First-principles data

Cl_O in amorphous In-Ga-Zn-O (In:Ga:Zn = 2:1:2), at an O site originally bonded to Zn at 2.01 Å, In at 2.08 Å, In at 2.19 Å, In at 2.24 Å; DD-PBE0 (remark: a learned potential made the glass; not checked against measurements; one site in one model); Fermi level, counted upwards from the conduction band minimum, at which the ion takes two electrons and parts into a neutral O vacancy and a distant ion (charge +1): -0.22 eV
F on O's site in amorphous In-Ga-Zn oxide (In:Ga:Zn = 2:1:3), at an O site originally bonded to Ga at 1.84 Å, Zn at 2.00 Å, Ga at 2.15 Å, In at 2.18 Å; HISS (remark: a learned potential made the glass; not checked against measurements; one site in one model); Fermi level, counted upwards from the conduction band minimum, at which the ion takes two electrons and parts into a neutral O vacancy and a distant ion (charge +1): 0.30 eV
F_O in low-density a-InGaZnO4 (4.75 g/cm³), at an O site originally bonded to Zn at 2.06 Å, In at 2.07 Å, In at 2.09 Å; DFT (r2SCAN) (remark: a learned potential made the glass; not checked against measurements; one site in one model); Fermi level, counted upwards from the conduction band minimum, at which the ion takes two electrons and parts into a neutral O vacancy and a distant ion (charge +1): -0.05 eV
substitutional F on the O site in amorphous In-Ga-O (In:Ga = 1:5), at an O site originally bonded to Ga at 1.87 Å, Ga at 1.89 Å, In at 2.13 Å; DFT (r2SCAN) (remark: a learned potential made the glass; not checked against measurements; one site in one model); Fermi level, counted upwards from the conduction band minimum, at which the ion takes two electrons and parts into a neutral O vacancy and a distant ion (charge +1): 0.61 eV